Computed values

AgOsO3 (C2/m) by r2SCAN → enthalpy of formation -0.8 eV/atom
LiTlAlF$_6$ (P$\bar{3}$1c, trigonal) by r2SCAN → enthalpy of formation -3.0 eV/atom
ReBe$_{20}$B$_2$ (Fd$\bar{3}$m, cubic) by r2SCAN → enthalpy of formation 0.0 eV/atom
KCrF$_6$ (R$\bar{3}$, rhombohedral) by r2SCAN+U → enthalpy of formation -2.6 eV/atom
Mg$_5$Se$_4$I$_2$ (P$\bar{3}$m1, trigonal) by r2SCAN+rVV10 → enthalpy of formation -1.4 eV/atom
Re$_2$BeSi$_3$ (I4/mmm, tetragonal) by r2SCAN → enthalpy of formation -0.4 eV/atom
RbTcCl5 (C2/c) by r2SCAN+rVV10 → enthalpy of formation -1.4 eV/atom
LaEuAl2O6 (Imm2) by r2SCAN → enthalpy of formation -3.4 eV/atom
BaPtBiF (P4/nmm) by r2SCAN → enthalpy of formation -1.9 eV/atom
Si4(NH3)H3NBr8 (P1), no spin by r2SCAN+D4 → enthalpy of formation -0.6 eV/atom
LaCuZnAs2 (P3m1) by r2SCAN → enthalpy of formation -0.8 eV/atom
NaTiO$_2$F (Pnma, orthorhombic) by r2SCAN → enthalpy of formation -3.0 eV/atom
La$_3$Rh$_2$Si$_3$ (Cmcm, orthorhombic), treated as non-magnetic by r2SCAN → enthalpy of formation -0.9 eV/atom
CoNi2Be5 (P4/mmm) by r2SCAN → enthalpy of formation -0.3 eV/atom
BHS (P3m1, trigonal) by r2SCAN → enthalpy of formation -0.4 eV/atom
LiSb(BO3)2 (P63/m) by r2SCAN → enthalpy of formation -2.2 eV/atom